{"compound": "freestanding ZnO thin film with (110) surfaces and 10 cation layers derived from the Fm-3m rocksalt structure", "system": "(2×2) surface cell of 51 Å², 5 H2O adsorbed per side", "method": "r2SCAN on r2SCAN+rVV10 geometries", "remark": "the same calculation in r2SCAN+rVV10 missed its lab check", "surface energy (mean of both faces, relative to the crystal and free H2O at 0 K) [J/m2]": -0.50, "energy change from the bare film (per H2O taken up, negative if favorable) [eV]": -1.444}
{"compound": "monoclinic HfO2", "system": "osmium dopant on a hafnium site (OsHf), charge +1, spin 3/2, about C1 symmetry, nucleus: O with 1 Os at 1.94 Å and 2 Hf at 2.11 Å, 1.94 Å from the atom with the most spin", "method": "DD-PBE0 on HSE06 geometries", "isotropic ¹⁷O hyperfine coupling a [MHz]": -3.34, "axial ¹⁷O hyperfine coupling b (A∥ = a + 2b) [MHz]": -4.16, "quadrupole coupling eQVzz/h of ¹⁷O [MHz]": -4.22, "net spin on the atom (in its Voronoi cell) [electrons]": 0.110}
{"compound": "WSi2", "space_group": "I4/mmm, no. 139", "system": "sulfur in an interstitial position (S_i), energetically preferred site, S with 6 Si and 2 W neighbors", "method": "r2SCAN", "Bader charge of S [e]": -1.66, "Bader volume of S [Å³]": 14.5}
{"compound": "amorphous SiO2 with 4.1 OH per nm²", "system": "band of the Si-O stretch of OH bonded to Si (mixed with the motion of the slab's own bonds; bend of OH bonded to Si; the higher in wavenumber of 2 such; one mode per cell) at the reacting site after the step O-H* + O-Si(nPr)Cl2* → (O)2Si(nPr)Cl* + HCl (earlier: Si(nPr)Cl3 binds at O-H and loses Cl as HCl), 1.5 nm² cell", "method": "r2SCAN+rVV10", "remark": "not checked against measurements; one small patch, and a learned potential made the glass; the product may have lower forms", "infrared intensity (per cell, field normal to the surface) [km/mol]": 0.1}
{"compound": "step Si2H6* → SiH3SiH2* + H* on Cp-precovered CoSi(100) (Co/Si termination, 1.9 Cp nm⁻²)", "system": "supercell area of 1.56 nm²", "method": "harmonic transition-state theory on RPBE//rev-vdW-DF2", "log10 of the backward rate constant in s⁻¹ (300 °C, per site at unit coverages)": 7.8, "log10 of the reaction probability per collision from the gas (300 °C, if the layer doesn't block it)": 0.0}
{"compound": "baddeleyite (ZrO2)", "system": "oxygen-niobium pair (O_i–Nb_Zr), charge 0, spin 1/2, about C1 symmetry, nucleus: Zr with 8 O at 2.05 to 2.38 Å, 2.19 Å from the atom with the most spin", "method": "DD-PBE0 on HSE06 geometries", "remark": "this charge is never the stable one; the isotropic part is numerically unsure by about 3 MHz; the isotropic part lacks core polarization", "isotropic ⁹¹Zr hyperfine coupling a [MHz]": 11.6}
{"compound": "a-InZnO (In:Zn = 5:1)", "system": "Zn atom (bonded to 4 O; 2.65 Å from the defect) at an O vacancy (charge 0; the missing O was bonded to 2 In and 2 Zn; nearest metals In at 1.6 Å, Zn at 1.9 Å, In at 2.2 Å, Zn at 2.7 Å and In at 3.8 Å)", "method": "r2SCAN", "remark": "not checked against measurements; a learned potential made the glass; it may ionize in a larger cell; with the core hole its sign may differ", "initial-state Zn 1s binding-energy shift (relative to its element's mean in the defect-free film) [eV]": 0.43, "initial-state Zn 1s binding-energy shift (relative to the same atom without the defect) [eV]": 0.56}
{"compound": "InGaZnO4", "space_group": "P2/m, no. 10", "system": "nitrogen-nitrogen pair (NO–NO), Ga and Zn ordered in rows, charge +1, spin 1/2, on the O site with 2 Ga and 2 Zn at a mean 1.99 Å and the O site with 2 Ga and 2 Zn at a mean 1.99 Å, about C2h symmetry, nucleus: In with 6 O at 2.17 to 2.22 Å, 5.34 Å from the atom with the most spin, mean of 4 alike", "method": "PBEsol on HSE06 geometries", "remark": "the isotropic part lacks core polarization", "isotropic ¹¹⁵In hyperfine coupling a [MHz]": 4.17, "axial ¹¹⁵In hyperfine coupling b (A∥ = a + 2b) [MHz]": 0.26}
{"compound": "reaction Ru(C2H5)Cp(CO)2* → Ru(C2H5)Cp(CO)* + CO* on Ru(10-15) precovered with 4.1 C2H5 per nm²", "system": "supercell area of 1.69 nm²", "method": "harmonic transition-state theory on r2SCAN+rVV10//rev-vdW-DF2", "remark": "the same calculation in rev-vdW-DF2 missed its lab check on clean surfaces' barriers; may be too fast, as any rise to the separated fragments isn't counted", "log10 of the forward rate constant in s⁻¹ (200 °C)": 10.9, "log10 of the forward rate constant in s⁻¹ (300 °C)": 11.3, "log10 of the forward rate constant in s⁻¹ (400 °C)": 11.6}
{"compound": "unfunctionalized ZrN(100)", "system": "ordered monolayer of the carboxylic acid C19H38O2 (R-COOH → RCOO* + ½ H2, R = octadecyl), 1-molecule cell, 4.77 molecules/nm²", "method": "rev-vdW-DF2", "remark": "this kind of calculation missed its lab check; such tilts were far too large", "tilt of the tails from the surface normal [degrees]": 29}
{"compound": "product complex of the gas-phase protolysis Sc(Me-amd)Cp2 + HI → Sc(Me-amd)CpI + CpH", "system": "singlet; Me-amd: N,N'-dimethylacetamidinate", "method": "ωB97M-V//ωB97X-D3(BJ)", "remark": "not checked against measurements", "enthalpy at 298 K relative to the separated reactants [kJ/mol]": -55.8}
{"compound": "V_N–H complex near the SiO2/polar GaN interface", "system": "in the GaN, 5.9 Å away from interface 2 with SiO2, nitrogen face (000-1)", "method": "HSE06", "remark": "one site in one model; the passivant doesn't stay bonded at the defect; not checked against measurements", "binding energy (positive if bound) relative to a free H atom (charge +2 before and after) [eV]": 3.32, "binding energy (positive if bound) relative to a free H atom (Fermi level at mid-gap of GaN) [eV]": 2.11}
{"compound": "sapphire (Al2O3)", "system": "gallium-carbon pair (GaAl–CO), charge 0, spin 1, about C1 symmetry, nucleus: Ga with 1 C at 1.90 Å and 5 O at 1.90 to 2.11 Å, part of the defect, 1.9 Å from the atom with the most spin", "method": "PBEsol on HSE06 geometries", "quadrupole coupling eQVzz/h of ⁶⁹Ga [MHz]": -43.4, "net spin on the atom (in its Voronoi cell) [electrons]": 0.027}
{"compound": "gaseous TiBr3", "system": "name: titanium tribromide", "method": "G0W0@ωB97X-D3(BJ)//ωB97X-D3(BJ)", "remark": "not checked against measurements", "binding energy of occupied level 7 (counted from the highest, with levels of like energy grouped) [eV]": 13.0, "binding energy of occupied level 8 (counted from the highest, with levels of like energy grouped) [eV]": 24.1}
{"compound": "w-AlN", "system": "nitrogen-silicon pair (N_i–Si_Al), Q = +1, S = 1/2, point group ~Cs", "method": "HSE06", "net spin on all the Al atoms [electrons]": 0.05, "net spin on all the N atoms [electrons]": 0.94, "net spin on all the Si atoms [electrons]": 0.01}
{"compound": "reaction Zr(cyclo[C(CH2)CHCHCHCH])* → Zr* + cyclo[C(CH2)CHCHCHCH]* on Si-terminated ZrSi2(021) (axes c < a < b)", "method": "optB88-vdW//rev-vdW-DF2", "remark": "the same calculation in rev-vdW-DF2 missed its lab check; a much lower path may exist", "activation barrier from the adsorbed reactant [eV]": 2.40}
{"compound": "a-InZnO (In:Zn = 1:2)", "system": "In atom (with a share of the trapped electrons; neighbours O at 2.17, 2.20, 2.26 and 2.29 Å; nearest metal Zn at 2.76 Å; 2.33 Å from the defect) at an O vacancy holding one H (charge -1; as H on metal; the missing O was bonded to 2 In and 2 Zn; nearest metals Zn at 1.9 Å, In at 2.1 Å, In at 2.3 Å, Zn at 2.7 Å and Zn at 3.2 Å)", "method": "LAK ΔSCF on r2SCAN geometries", "remark": "not checked against measurements; a learned potential made the glass; it may ionize in a larger cell; metals trap two of the electrons, and in HSE06 such forms are almost never as stable as charge +1; without the cell's charged background, about 0.2 eV higher per unit of positive charge", "core-level In 3d binding-energy shift (relative to its element's mean in the defect-free film) [eV]": -0.61}
{"compound": "cyclo-C(CHCH2)CHCHCHCH adsorbed on Rh(100)", "method": "rev-vdW-DF2", "net Bader charge on the adsorbate [e]": -0.27, "work function change on adsorption (one adsorbate per 1.16 nm²) [eV]": -0.87, "highest harmonic wavenumber of the adsorbate [cm-1]": 3113}
{"compound": "amorphous In-Zn oxide (In:Zn = 1:5)", "system": "O atom (bonded to 3 In and 1 Zn at 2.18 to 2.24 Å), defect-free, quenched sample 3", "method": "HSE06 on r2SCAN geometries", "remark": "such values missed their lab check; a learned potential made the glass", "quadrupole coupling C_Q of ¹⁷O [MHz]": -1.28}
{"compound": "gas-phase silylation Ni(EtCp)2 + SiH4 → Ni(EtCp)(SiH3) + EtCpH", "system": "EtCpH: 1-ethylcyclopentadiene", "method": "ωB97X-D3(BJ)", "reaction entropy at 298 K and 1 bar [J/(mol K)]": 54.8, "zero-point contribution to the reaction enthalpy [kJ/mol]": 7.3}
{"compound": "SiH3N(CH3)2* → SiH2N(CH3)2* + H* step on a NiSi(111) slab with Ni/Si termination and 1.9 Me-amd per nm² already adsorbed", "system": "1.54 nm² cell, Me-amd: N,N'-dimethylacetamidinate", "method": "optB88-vdW//rev-vdW-DF2", "remark": "the same calculation in rev-vdW-DF2 missed its lab check on clean surfaces' barriers; the layer rearranges into a higher form than its reference, and a lower one may exist; the search may have missed a lower arrangement of the layer", "energy of the transition state relative to the gas-phase reactant [eV]": -0.55}
{"compound": "interstitial H in amorphous In-Sn-Zn oxide (In:Sn:Zn = 3:1:2)", "method": "r2SCAN", "remark": "a learned potential made the glass; not checked against measurements", "standard deviation over sites of the lowest single-hop barrier (charge +1, the proton moves to another O) [eV]": 0.22}
{"compound": "a-InGaO (In:Ga = 2:1)", "system": "O atom (bonded to 3 In and 1 Ga; 3.95 Å from the defect) at an O vacancy holding two H (charge 0; as two H on metals; the missing O was bonded to 4 In; nearest metals In at 2.2 Å, In at 2.2 Å, In at 2.3 Å, In at 2.4 Å and Ga at 3.7 Å)", "method": "HSE06 on r2SCAN geometries", "remark": "such values missed their lab check; a learned potential made the glass", "quadrupole coupling C_Q of ¹⁷O [MHz]": -2.23}
{"compound": "bilayer of MoSiGeN4 (N-Si-N-Mo-N-Ge-N from the bottom) on WSi2N4 sliding from AbBcBbA BaAcAaB to AbBcBbA CbBaBbC stacking", "system": "stacking written from the bottom layer up, anion sites capitalized, lattice mismatch fully accommodated by strain", "method": "LDA", "remark": "not checked against measurements", "peak interlayer shear stress (out of AbBcBbA BaAcAaB stacking) [MPa]": 1279}